## hafnon (hafnium(IV) silicate), F_O–La_Hf center, charge -1, spin 1/2, about Cs symmetry, nucleus: F with 1 Si at 1.85 Å, 1 Hf at 2.37 Å and 1 La at 2.42 Å, part of the defect, 1.85 Å from the atom with the most spin
DD-PBE0 on HSE06 geometries results
remark: this charge is never the stable one
isotropic ¹⁹F hyperfine coupling a: -4.86 MHz
axial ¹⁹F hyperfine coupling b (A∥ = a + 2b): 1.54 MHz
net spin on the atom (in its Voronoi cell): -0.001 electrons

## wurtzite GaN (P63mc), Sc on Ga's site next to interstitial F, charge 0, spin 1/2, about Cs symmetry, nucleus: F with 1 Sc at 1.94 Å and 1 N at 2.17 Å, part of the defect, 2.17 Å from the atom with the most spin
DFT-HSE06 results
remark: this charge is never the stable one; in a test radical the isotropic part was over 25% off the all-electron value
isotropic ¹⁹F hyperfine coupling a: 317 MHz
axial ¹⁹F hyperfine coupling b (A∥ = a + 2b): 146 MHz

## sinoite (disilicon dinitride oxide), F_O–P_Si center, charge -1, spin 1/2, about C1 symmetry, nucleus: F with 1 Si at 1.59 Å, part of the defect, 3.33 Å from the atom with the most spin
DD-PBE0 on HSE06 geometries results
remark: this charge is never the stable one
isotropic ¹⁹F hyperfine coupling a: -0.83 MHz
axial ¹⁹F hyperfine coupling b (A∥ = a + 2b): 1.05 MHz
net spin on the atom (in its Voronoi cell): 0.000 electrons

## monoclinic hafnium(IV) oxide (#14), F_O–Ti_Hf center, charge -1, spin 1, on the O site with 3 Hf at a mean 2.08 Å, about C1 symmetry, nucleus: F with 2 Hf at 2.10 to 2.22 Å and 1 Ti at 2.22 Å, part of the defect, 2.22 Å from the atom with the most spin
PBEsol on HSE06 geometries results
remark: in a test radical the isotropic part was over 25% off the all-electron value
isotropic ¹⁹F hyperfine coupling a: -3.17 MHz
axial ¹⁹F hyperfine coupling b (A∥ = a + 2b): 5.80 MHz

## anatase TiO2 (I41/amd), F on O's site next to Mg on Ti's site, charge 0, spin 1/2, about C2v symmetry, nucleus: F with 1 Mg at 2.08 Å and 2 Ti at 2.08 Å, part of the defect, 4.25 Å from the atom with the most spin
r2SCAN on HSE06 geometries results
remark: this charge is never the stable one; in a test radical the isotropic part was over 25% off the all-electron value
isotropic ¹⁹F hyperfine coupling a: -0.11 MHz
axial ¹⁹F hyperfine coupling b (A∥ = a + 2b): 0.77 MHz

## cubic Y2O3 (Ia-3), F on O's site next to N on O's site, charge +1, spin 1/2, about C1 symmetry, nucleus: F with 4 Y at 2.33 to 2.53 Å, part of the defect, 2.96 Å from the atom with the most spin
r2SCAN on HSE06 geometries results
remark: in a test radical the isotropic part was over 25% off the all-electron value
isotropic ¹⁹F hyperfine coupling a: -3.28 MHz
axial ¹⁹F hyperfine coupling b (A∥ = a + 2b): 3.07 MHz